Calculated properties

Si-O hydrolysis of Si(OH)<sub>3</sub>-OSn(OH)<sub>3</sub> (Sn silicate cluster) aided by H<sub>3</sub>PO<sub>4</sub>(aq), 3 additional explicit water molecules, 1 M etchant, associative mechanism; ωB97M-V/SMD//B3LYP-D4 (remark: this method missed its lab check; in ωB97M-V/SMD it lies below a neighboring minimum, so is no barrier from that side; includes the metal's uptake of water; the metal may hold too few waters; forms with a further bridge, which can be much lower, were left out); Gibbs free energy of TS3 (H transfer) relative to the separated reactants at 25 °C: 3.7 kJ/mol